Calculated properties

Q: What does DFT (r2SCAN) give for SrRh4In2Ge4 [I-42m]?
A: The field gradient Vzz (Sr) is 0.76 ×10²¹ V/m², the field gradient's asymmetry (Sr) is 0.00, the quadrupole coupling size (Sr) is 5.62 MHz, the highest NQR line (Sr) is 0.937 MHz, the field gradient Vzz (Rh) is -6.98 ×10²¹ V/m² and the field gradient's asymmetry (Rh) is 0.16.

Task: estimate the DFT (r2SCAN) result for TiFeNiIr [Pmmm].
Answer: field gradient Vzz (Ti) 1.65 ×10²¹ V/m², field gradient's asymmetry (Ti) 0.51, quadrupole coupling size (Ti) 9.83 MHz, highest NQR line (Ti) 2.05 MHz, field gradient Vzz (Fe) 5.54 ×10²¹ V/m² and field gradient's asymmetry (Fe) 0.88

Task: estimate the r²SCAN+rVV10 result for Y8As3PSe3 [R-3m].
Answer: field gradient Vzz (As) -1.83 ×10²¹ V/m², field gradient's asymmetry (As) 0.88, quadrupole coupling size (As) 13.7 MHz, highest NQR line (As) 7.71 MHz, field gradient Vzz (P) -0.38 ×10²¹ V/m² and field gradient's asymmetry (P) 0.00

Task: estimate the r²SCAN+rVV10 result for C6H16Br2GeP2 [C2/c].
Answer: field gradient Vzz (Ge) -14.4 ×10²¹ V/m², field gradient's asymmetry (Ge) 0.99, quadrupole coupling size (Ge) 68.5 MHz, highest NQR line (Ge) 10.4 MHz, field gradient Vzz (P) -3.64 ×10²¹ V/m² and field gradient's asymmetry (P) 0.16